Computed values

Calculations on the band of the Si-O stretch of O bonded to Hf and Si (mixed with the Hf-O stretch of O bonded to Hf and Si; one mode per cell) at the reacting site before the step O-HfBr3* + H2O → O-HfBr2(OH)* + HBr (earlier: HfBr4 binds at O-H and loses Br as HBr) on α-cristobalite SiO2(101) with 4.9 single silanols per nm² (1.6 nm² cell) with PBEsol yield a bond length averaged over the stretching bonds of 1.630 Å.